1. La2Sb (I4/mmm), (101) surface, ending in La over La and Sb: r2SCAN+rVV10 work function 2.82 eV
2. CaBe13 (Fm-3c), (110) surface, ending in CaBe over Be: r2SCAN meta-GGA work function 3.17 eV
3. Sr4ZnIn3 (P4/mmm), (001) slab, top layer Sr, then In: r2SCAN meta-GGA work function 2.64 eV
4. NiAuIn2 (P-3m1), (0001) slab, top layer a half layer of Au, then In: r2SCAN meta-GGA work function 3.76 eV
5. YScZn2Sn2 (P63/mmc), (10-14) slab, top layer Zn, then Sn: r2SCAN meta-GGA work function 4.24 eV
6. Sr2BiGeS5 (Cmc21), (010) slab, top layer S, then Bi: r2SCAN+rVV10 work function 3.86 eV
7. VAuAl (P4/nmm), (100) slab, top layer a half layer of VAuAl, then VAuAl: r2SCAN meta-GGA work function 4.00 eV
8. In8SbAs7 (F-43m), (111) slab, top layer a half layer of In, then In: r2SCAN+rVV10 work function 4.80 eV
9. Hf2GaC (R-3m), (10-11) slab, top layer a half layer of Ga, then Hf: r2SCAN meta-GGA work function 3.64 eV
10. La2Rh3Al9 (Cmcm), (001) surface, ending in La2Al3 over 2 Al: r2SCAN meta-GGA work function 3.00 eV
11. CeRh2P2 (P4/nmm), (001) surface, ending in half a plane of P over Rh: r2SCAN meta-GGA work function 5.47 eV
12. MgPd5 (Cmmm), (010) slab, top layer 2 Pd, then MgPd: r2SCAN meta-GGA work function 4.96 eV
13. Sc3AlO (Pm-3m), (100) slab, top layer ScAl, then Sc2O: r2SCAN meta-GGA work function 3.23 eV
14. τ7-Fe2Al3Si3, (001) slab, top layer a half layer of Si, then 2 Al: r2SCAN meta-GGA work function 4.44 eV
15. SrIrIn5 (P4/mmm), (101) slab, top layer In, then In and IrIn: r2SCAN meta-GGA work function 4.08 eV
16. Ca2NiO4 (I4/mmm), (101) surface, ending in NiO over O: r2SCAN meta-GGA work function 5.51 eV
17. Y2Cu2In (P4/mbm), (100) slab, top layer Y, then Cu: r2SCAN meta-GGA work function 3.10 eV
18. Heusler Pd2MnSn, (111) slab, top layer a half layer of Mn, then Pd: r2SCAN meta-GGA work function 3.84 eV
19. Nb4AlC3 (P63/mmc), (0001) surface, ending in Al over Nb: r2SCAN meta-GGA work function 4.27 eV
20. fcc Rh, (110) slab, top layer a half layer of Rh, then Rh: r2SCAN meta-GGA work function 4.69 eV; vs measured: work function 4.86 eV (single crystal, (110) face, recommended from several methods)
21. Ni2GeSi (P21/m), (100) slab, top layer a half layer of Ge, then Ni: r2SCAN meta-GGA work function 4.78 eV
22. Ca2Pt2Cd (Immm), (001) slab, top layer Ca, then Pt2Cd: r2SCAN meta-GGA work function 2.34 eV
23. Th2Ga (I4/mcm), (101) surface, ending in Th over Ga: r2SCAN meta-GGA work function 3.08 eV
24. Cu7Ag (Fm-3m), (100) slab, top layer Cu3Ag, then 4 Cu: r2SCAN meta-GGA work function 4.42 eV
25. Hf4ZrC4 (I4/m), (101) slab, top layer Hf, then C and Hf: r2SCAN meta-GGA work function 3.15 eV
26. LaPt2Si2 (P4/nmm), (100) slab, top layer LaPt2Si2, then LaPt2Si2: r2SCAN meta-GGA work function 3.99 eV
27. V5SiB2 T2 phase, (110) slab, top layer B, then V4B2: r2SCAN meta-GGA work function 4.80 eV
28. YNi4As2 (P42/mnm), (100) surface, ending in Ni over Ni and As: r2SCAN meta-GGA work function 4.72 eV
29. Mg4Rh7P6 (Im-3m), (110) slab, top layer a half layer of Rh, then Mg2RhP2: r2SCAN meta-GGA work function 3.85 eV
30. Y2CoRu3 (R-3m), (01-12) slab, top layer Y, then 2 Ru: r2SCAN meta-GGA work function 2.94 eV
31. Tm3Al2 (P42/mnm), (100) slab, top layer 2 Tm, then 2 Al: r2SCAN meta-GGA work function 3.28 eV
32. ZrP2 (Pnma), (001) slab, top layer P, then Zr: r2SCAN meta-GGA work function 3.94 eV